Calculated properties

Bi₄Ca (space group C2/c, #15) / r2SCAN+rVV10 / σ_abs/V for a small spherical nanoparticle in water at λ = 400–700 nm: 12 μm²/μm³ / σ_abs/V for a small spherical nanoparticle in water at λ = 700–1350 nm: 3.4 μm²/μm³